(110) TaRu3Al2 surface in P4/mmm, 8.7 Å thin film | PET-MAD-S 1.6 (machine-learned potential) | surface energy 2.72 J/m^2
ScAg2Sb in P4/mmm, tantalum replacing scandium, 1 in every 8 substituted | r2SCAN+D3(BJ)-ATM+SOC | electronic DOS in a window of about ±0.4 eV centered on the Fermi energy 0.317 states/eV per atom
(101) Hf2Ti4In2C surface in I4/mmm, 9.8 Å thin film | r2SCAN+SOC (remark: doubtful: it includes the strain energy of another functional's geometry) | surface energy 1.74 J/m^2
NiAgCu6 in Pm, neutral B interstitial, 32-atom cell | WC | electronic DOS in a window of about ±0.4 eV centered on the Fermi energy 0.373 states/eV per atom
(100) SrPdAuAs2 surface in P4/nmm, 6.7 Å thin film | PBEsol | electronic DOS in a window of about ±0.2 eV centered on the Fermi energy 0.629 states/eV per atom
niobium ditelluride, indium replacing niobium in a sheet, 1 in every 12 substituted | PBEsol | work function φ 4.98 eV
(110) Au8Ge surface in I4/mmm, 6.2 Å thin film | LDA | work function φ 5.25 eV
(010) Ga2AlP3 surface in Cc, 17.3 Å thin film | r2SCAN | surface energy 1.01 J/m^2
Co2Zr3Si4 in C2/m, scandium replacing zirconium (13-fold site), 1 in every 9 substituted | HSE06 | electronic DOS in a window of about ±0.4 eV centered on the Fermi energy 0.401 states/eV per atom
manganese gallate in I-4, neutral gallium monovacancy (site 1 of 2), 35-atom supercell, referenced to the pure elements | HSE06 (remark: doubtful: it includes the strain energy of another functional's geometry) | ΔEf 7.86 eV
Ni3Fe4Cu in Cmmm | r2SCAN | electronic DOS in a window of about ±0.4 eV centered on the Fermi energy 0.556 states/eV per atom | spin polarization around the Fermi energy -51.09 % | Hill shear modulus 86.52 GPa | E_VRH 225.6 GPa | ω_max(Γ) of the simulation cell 303.4 cm-1 | maximum site-projected spin moment 2.950 μB
Mg4ZnGa, slab cut parallel to the (110) plane, thickness ~12 Å, Si replacing the outermost Ga atoms | HSE06 (remark: doubtful) | electronic DOS in a window of about ±0.2 eV centered on the Fermi energy 0.274 states/eV per atom
Y5P4S, slab cut parallel to the (100) plane, thickness ≈ 9 Å, indexed as {310} in the underlying cubic cell, In substituted for the outermost Y | HSE03 | calculated energy band gap 0.00 eV
Rh2CoSe6, slab cut parallel to the (100) plane, approximately 9 Å thick, indexed in the ordered unit cell, with S on the outermost Se sites | r2SCAN | work function φ 5.25 eV
Tl4InI5, slab cut parallel to the (010) plane, around 10 Å in thickness | N12 | ionization potential (IP) 4.67 eV
ordered In0.375Ga0.125Al0.5N in P-4, neutral nitrogen monovacancy (next to 2 Al, 1 Ga and 1 In), 32-atom supercell, referenced to the pure elements | HSE06 (remark: doubtful: it includes the strain energy of another functional's geometry) | ΔEf 4.06 eV